Compound & Symmetry & System & Theory & Remark & Specific surface energy [J m⁻²] \\
\hline
Ir3PtAl4 intermetallic & No. 123 & (110) face, slab thickness = 8.2 Å & HISS & doubtful: it includes the strain energy of another functional's geometry & 2.44 \\
Y3PdAg2 & P4/mmm & (110) surface, 10.0 Å film & DFT (r2SCAN) & - & 1.07 \\
TlCuHfS3 (thallium copper hafnium sulfide) & No. 63 & (110) face, slab thickness = 7.1 Å & DFT (r2SCAN) & - & 0.52 \\
PuOBr(100) slab & No. 129 & slab thickness = 4.0 Å & PBEsol+U & doubtful: it includes the strain energy of another functional's geometry & 0.39 \\
LaMn2GeSi(100) slab & No. 107 & slab thickness = 6.0 Å & DFT-PBEsol & - & 1.83 \\
BaHfS3 (barium hafnium sulfide) & No. 167 & (10-10) face, slab thickness = 4.1 Å & hybrid DFT (HSE06) & - & 0.38 \\
W2Co3Ni3 intermetallic & No. 155 & (10-10) face, slab thickness = 9.7 Å & WC & doubtful: it includes the strain energy of another functional's geometry & 3.31 \\
TaRhAl2 intermetallic & No. 123 & (110) face, slab thickness = 12.4 Å & DFT (r2SCAN) & - & 2.18 \\
Ag2Se & Pnma & (010) surface, 7.2 Å film & HISS+SOC & doubtful: it includes the strain energy of another functional's geometry & 0.34 \\
Ru3GeSi2(110) slab & No. 123 & slab thickness = 6.2 Å & PET-MAD-S 1.6 (machine-learned potential) & - & 1.72 \\
MnCu2In intermetallic & No. 225 & (110) face, slab thickness = 8.6 Å & hybrid DFT (HSE06) & doubtful: it includes the strain energy of another functional's geometry & 1.05 \\
BaLa3 intermetallic & No. 123 & (110) face, slab thickness = 7.9 Å & DFT (r2SCAN) & - & 0.54 \\
Y2CuGa intermetallic & No. 225 & (110) face, slab thickness = 12.3 Å & mBEEF & doubtful: it includes the strain energy of another functional's geometry & 1.09 \\
Au3In2Bi2 intermetallic & No. 12 & (110) face, slab thickness = 12.2 Å & DFT-PBEsol & doubtful: the cells may differ in a second way, such as a distortion that only some of them made, so their differences needn't come from the stated change & 0.50 \\
Pb2HgS2I2(010) slab & No. 12 & slab thickness = 4.4 Å & r2SCAN+SOC & doubtful: it includes the strain energy of another functional's geometry & 0.15 \\
Cd3S2Te(010) slab & No. 43 & slab thickness = 6.4 Å & Stillinger-Weber (force field) & - & 0.74 \\
MgCdZnSe3 (magnesium cadmium zinc selenide) & No. 156 & (11-20) face, slab thickness = 4.2 Å & DFT (LDA) & doubtful: it includes the strain energy of another functional's geometry & 0.40 \\
Cs2NaTiCl6 & Fm-3m & (110) surface, 10.9 Å film & PET-OMat-S (machine-learned potential) & - & 0.18 \\
Fe5Ir intermetallic & No. 65 & (100) face, slab thickness = 6.1 Å & DFT (r2SCAN) & doubtful: it includes the strain energy of another functional's geometry & 2.55 \\
TlNiO3 (thallium nickel oxide) & No. 62 & (100) face, slab thickness = 10.6 Å & PET-OMat-S (machine-learned potential) & - & 0.92 \\
Pd5Cu2Sb (palladium copper antimonide) & No. 139 & (100) face, slab thickness = 4.0 Å & hybrid DFT (HSE06) & doubtful: it includes the strain energy of another functional's geometry & 1.31 \\
ordered Rb0.5K1.5NaAs(11-20) slab & No. 156 & slab thickness = 5.3 Å & r2SCAN+rVV10 & - & 0.31 \\
TiMoAl2 & Imm2 & (010) surface, 8.4 Å film & mBEEF & doubtful: it includes the strain energy of another functional's geometry & 1.93 \\
RuRh4 intermetallic & No. 166 & (10-11) face, slab thickness = 6.9 Å & DFT-PBEsol & - & 2.91 \\